PBEsol predicts that hexagonal-diamond Ge (P63/mmc) (-0.75% biaxial strain in the (0001) plane) has a lowest zone-center optical phonon frequency (negative if imaginary) of 47.74 1/cm. PET-MAD-S 1.6 (machine-learned potential) gives Ta₄CN (P31m) a lowest zone-center optical phonon frequency (negative if imaginary) of 81.55 1/cm. PET-MAD-S 1.6 (machine-learned potential) predicts that WTiCV (R3m) has a lowest zone-center optical phonon frequency (negative if imaginary) of 102.2 1/cm. PBE+D3(BJ) gives WS2 (P63/mmc) (at 1 GPa) a lowest zone-center optical phonon frequency (negative if imaginary) of 33.40 1/cm and a one-third of the trace of the high-frequency dielectric tensor of 11.86. As measured, WS2 (3R, R3m) at ambient pressure has an electronic permittivity of 19 (in the basal plane, 298 K, derived from reflectance at 0.83 um). PBEsol predicts that cubic potassium cadmium trifluoride has a lowest zone-center optical phonon frequency (negative if imaginary) of -46.26 1/cm and a one-third of the trace of the high-frequency dielectric tensor of 2.344. MACE-MPA-0+D3(BJ) (machine-learned potential) predicts that ordered AgTa₀.₅Nb₀.₅O₃ (R3̄) has a lowest zone-center optical phonon frequency (negative if imaginary) of -93.83 1/cm. PBEsol predicts that NbW₂Mo (P4mm) has a lowest zone-center optical phonon frequency (negative if imaginary) of 133.7 1/cm. PBEsol gives BaLiAgGeSe₄ (I4̄) (+3% strain along [001], no Poisson relaxation) a lowest zone-center optical phonon frequency (negative if imaginary) of 37.92 1/cm. SevenNet-l3i5 (machine-learned potential) predicts that ordered RuGe₀.₅Si₀.₅ (Fm3̄m) has a lowest zone-center optical phonon frequency (negative if imaginary) of 149.2 1/cm. MACE-MPA-0+D3(BJ) (machine-learned potential) gives wurtzite GaAs (P63mc) (+0.75% uniaxial strain along [0001]) a lowest zone-center optical phonon frequency (negative if imaginary) of 67.32 1/cm. PET-MAD-S 1.6 (machine-learned potential) predicts that CuBi (P63/mmc) (+3.6% uniaxial strain along [1-100]) has a lowest zone-center optical phonon frequency (negative if imaginary) of 49.83 1/cm. MACE-MPA-0+D3(BJ) (machine-learned potential) predicts that BaTiO₂S (Pmm2) (ε_biax = -2.4% in the (010) plane, all other strains zero) has a lowest zone-center optical phonon frequency (negative if imaginary) of -59.23 1/cm.